DFT results

Q: What does HISS give for La on Hf's site in monoclinic HfO2 (P21/c) (net spin 1 μB at charge 0 and 0 μB at charge -1) (remark: the host also self-traps holes; such values missed their lab check)?
A: The Franck-Condon photoionization energy for hole release from charge 0 is 2.91 eV.